Calculated properties

Ba4BiSbO (space group I4mm) by AFQMC on cohesion (against r²SCAN+rVV10) → AFQMC correction to the cohesive energy -0.30 eV/atom
alpha-Ca2SiO4 (space group P-3m1) by AFQMC on cohesion (against r²SCAN) → AFQMC correction to the cohesive energy -0.09 eV/atom
CuAl3P2Se2 (space group P-4m2) by AFQMC on cohesion (against r²SCAN) → AFQMC correction to the cohesive energy 0.05 eV/atom
FeSi-type OsSi (space group P213) by AFQMC on cohesion (against r²SCAN) → AFQMC correction to the cohesive energy 0.36 eV/atom
antiperovskite Mg3AsN (space group Pm-3m) by AFQMC on cohesion (against r²SCAN) → AFQMC correction to the cohesive energy -0.04 eV/atom
double perovskite Sr2MgWO6 (space group I4/m) by AFQMC on cohesion (against r²SCAN) → AFQMC correction to the cohesive energy -0.02 eV/atom
CaMgO2 (space group Pmmn) by AFQMC on cohesion (against r²SCAN) → AFQMC correction to the cohesive energy -0.11 eV/atom
chalcopyrite GaSb0.5As0.5 by AFQMC on cohesion (against r²SCAN+rVV10) → AFQMC correction to the cohesive energy -0.05 eV/atom
ZnAl2O4 spinel by AFQMC on cohesion (against r²SCAN) → AFQMC correction to the cohesive energy 0.01 eV/atom
CaAgAsO4 (space group Cmcm) by AFQMC on cohesion (against r²SCAN) → AFQMC correction to the cohesive energy -0.01 eV/atom
LiCdBO3 (space group P-1) by AFQMC on cohesion (against r²SCAN) → AFQMC correction to the cohesive energy -0.03 eV/atom
Ca8As5Br (space group I-4) by AFQMC on cohesion (against r²SCAN) → AFQMC correction to the cohesive energy -0.17 eV/atom
Ga2GeSe (space group I-42d) by AFQMC on cohesion (against r²SCAN) → AFQMC correction to the cohesive energy 0.11 eV/atom
RbSrBr3 (space group Imma) by AFQMC on cohesion (against r²SCAN+rVV10) → AFQMC correction to the cohesive energy -0.05 eV/atom
ordered MgGe0.5Si0.5N2 (space group Pc) by AFQMC on cohesion (against r²SCAN) → AFQMC correction to the cohesive energy 0.04 eV/atom
Ca2SnCl6 (space group P-31m) by AFQMC on cohesion (against r²SCAN+rVV10) → AFQMC correction to the cohesive energy -0.09 eV/atom
ordered Sr0.5Ca0.5ClF (space group P4/nmm) by AFQMC on cohesion (against r²SCAN) → AFQMC correction to the cohesive energy -0.06 eV/atom
rock-salt BaO (space group Fm-3m) by AFQMC on cohesion (against r²SCAN) → AFQMC correction to the cohesive energy -0.09 eV/atom
BaCdSbF (space group P4/nmm) by AFQMC on cohesion (against r²SCAN+rVV10) → AFQMC correction to the cohesive energy -0.21 eV/atom
CsNa2F3 (space group Immm) by AFQMC on cohesion (against r²SCAN) → AFQMC correction to the cohesive energy 0.02 eV/atom
LiZn2GaSe4 (space group I-42m) by AFQMC on cohesion (against r²SCAN) → AFQMC correction to the cohesive energy 0.05 eV/atom
InSiS3 (space group P-31m) by AFQMC on cohesion (against r²SCAN) → AFQMC correction to the cohesive energy 0.11 eV/atom
ScAlCO (space group R-3m) by AFQMC on cohesion (against r²SCAN+rVV10) → AFQMC correction to the cohesive energy -0.23 eV/atom
Rb2HgSnTe4 (space group I-42m) by AFQMC on cohesion (against r²SCAN) → AFQMC correction to the cohesive energy 0.06 eV/atom
NaBa4B3N6 (space group Im-3m) by AFQMC on cohesion (against r²SCAN) → AFQMC correction to the cohesive energy -0.08 eV/atom
CuIn3P2Te2 (space group P-4m2) by AFQMC on cohesion (against r²SCAN) → AFQMC correction to the cohesive energy 0.09 eV/atom
CuAu-I ordered In0.5Ga0.5As (space group P-4m2) by AFQMC on cohesion (against r²SCAN+rVV10) → AFQMC correction to the cohesive energy -0.13 eV/atom
SrCd2Cl6 (space group P-31m) by AFQMC on cohesion (against r²SCAN+rVV10) → AFQMC correction to the cohesive energy -0.09 eV/atom
double perovskite Ba2MgWO6 (space group Fm-3m) by AFQMC on cohesion (against r²SCAN) → AFQMC correction to the cohesive energy -0.01 eV/atom
ordered Mg0.5Cd0.5O (space group R-3m) by AFQMC on cohesion (against r²SCAN) → AFQMC correction to the cohesive energy -0.04 eV/atom
CaGeF6 (space group R-3) by AFQMC on cohesion (against r²SCAN) → AFQMC correction to the cohesive energy -0.08 eV/atom
SnSbSe (space group C2/m) by AFQMC on cohesion (against r²SCAN+rVV10) → AFQMC correction to the cohesive energy -0.02 eV/atom